Simulation summary

r²SCAN gives Al migration by the vacancy mechanism in 4H-SiC (P63mc) (path: the lowest for long-range travel within one plane, on Si's site, paired with a vacancy of Si, charge -1) (remark: a rival form or path lies close; the pair may not be bound; the supercell may bias an open shell's anisotropy; not checked against measurements) a migration barrier at a hydrostatic volume change of -1.5% of 4.912 eV, a migration barrier at a hydrostatic volume change of +1.5% of 4.456 eV, a migration barrier at -2% biaxial strain in the (001) plane of 5.320 eV, a migration barrier at +2% biaxial strain in the (001) plane of 4.074 eV, a migration barrier at -1% strain under uniaxial stress along [100] in the most favourable orientation of 4.831 eV and a migration barrier at +1% strain under uniaxial stress along [100] in the most favourable orientation of 4.587 eV.